{"compound": "Bi2ClInSe4", "space_group": "C2/m", "method": "r²SCAN+rVV10 shifted to the HSE06 gap", "589 nm refractive index along an indicatrix axis inclined at 56° to a": 3.83, "refractive index at 589 nm at 29° to the c axis": 4.03, "RI at 589 nm (along b)": 4.10}
{"compound": "KNiH9C2O10", "space_group": "P-1", "method": "r²SCAN+U shifted to the HSE06 gap", "589 nm refractive index along an indicatrix axis inclined at 56° to b": 1.47, "589 nm refractive index along an indicatrix axis inclined at 29° to a": 1.59, "589 nm refractive index along an indicatrix axis inclined at 37° to b": 1.62}
{"compound": "N4RbTcTh", "space_group": "P21/m", "method": "r²SCAN shifted to the HSE06 gap", "refractive index along c* at a wavelength of 589 nm": 2.29, "RI at 589 nm (along b)": 2.39, "refractive index along the a axis at 589 nm": 2.80}
{"compound": "arsenopyrite-type AsRuS", "method": "r²SCAN shifted to the HSE06 gap", "589 nm refractive index along an indicatrix axis inclined at 27° to a": 4.73, "RI at 589 nm (along b)": 5.19, "refractive index at 589 nm at 48° to the c axis": 5.38}
{"compound": "CdCsPrTe3", "space_group": "Cmcm", "method": "r²SCAN+rVV10 shifted to the HSE06 gap", "refractive index along the a axis at 589 nm": 2.99, "RI at 589 nm (along b)": 2.69, "index of refraction along c at a wavelength of 589 nm": 2.91}
{"compound": "AsIZn2", "space_group": "I-42d", "method": "r²SCAN+rVV10 shifted to the HSE06 gap", "n⊥c (λ = 589 nm)": 2.86, "index of refraction along c at a wavelength of 589 nm": 2.85}
{"compound": "Bi2K3Na2Rb", "space_group": "P3m1", "method": "r²SCAN+rVV10 shifted to the HSE06 gap", "n⊥c (λ = 589 nm)": 3.83, "index of refraction along c at a wavelength of 589 nm": 3.37}
{"compound": "RbScPo2", "space_group": "R-3m", "method": "r²SCAN+rVV10 shifted to the HSE06 gap", "n⊥c (λ = 589 nm)": 3.90, "index of refraction along c at a wavelength of 589 nm": 2.99}
{"compound": "F8In2NaW", "space_group": "C2/m", "method": "r²SCAN+U shifted to the HSE06 gap", "refractive index at 589 nm at 3° to the c axis": 0.00, "n (λ = 589 nm, E nearly ⊥ bc)": 1.43, "RI at 589 nm (along b)": 1.67}
{"compound": "Ag3Cl2F6V", "space_group": "C2/m", "method": "r²SCAN shifted to the HSE06 gap", "589 nm refractive index along an indicatrix axis inclined at 3° to a": 0.96, "RI at 589 nm (along b)": 0.99, "refractive index at 589 nm approximately along c*": 1.62}
{"compound": "Rb2SnH4", "space_group": "P21/m", "method": "r²SCAN shifted to the HSE06 gap", "refractive index at 589 nm at 8° to the c axis": 1.93, "n (λ = 589 nm, E nearly ⊥ bc)": 2.04, "RI at 589 nm (along b)": 2.04}
{"compound": "CoO5PaPb", "space_group": "C2/c", "method": "r²SCAN+U shifted to the HSE06 gap", "refractive index at 589 nm at 17° to the c axis": 2.18, "589 nm refractive index along an indicatrix axis inclined at 40° to a": 2.30, "RI at 589 nm (along b)": 2.31}
{"compound": "B2Ba2Fe2MgO18P4", "space_group": "P1", "method": "r²SCAN+U shifted to the HSE06 gap", "refractive index at 589 nm at 21° to the c axis": 1.65, "589 nm refractive index along an indicatrix axis inclined at 45° to b": 1.65, "589 nm refractive index along an indicatrix axis inclined at 32° to a": 1.69}
{"compound": "HfO3Rb2", "space_group": "Cmcm", "method": "r²SCAN shifted to the HSE06 gap", "refractive index along the a axis at 589 nm": 1.75, "RI at 589 nm (along b)": 1.80, "index of refraction along c at a wavelength of 589 nm": 1.77}
{"compound": "Ba4Sn3MoO12", "space_group": "I4/mmm", "method": "r²SCAN+U shifted to the HSE06 gap", "n⊥c (λ = 589 nm)": 2.17, "index of refraction along c at a wavelength of 589 nm": 2.12}
{"compound": "Bi6FeO18Ti4", "space_group": "Fmm2", "method": "r²SCAN+U shifted to the HSE06 gap", "refractive index along the a axis at 589 nm": 2.58, "RI at 589 nm (along b)": 2.58, "index of refraction along c at a wavelength of 589 nm": 2.46}